Calculated properties

Mg3Se4Zn (P-43m, No. 215) by GGA-PBEsol → me* 0.16 m_0